Calculated properties

ScSCl (space group Pmmn) by optPBE-vdW → bulk modulus K 30 GPa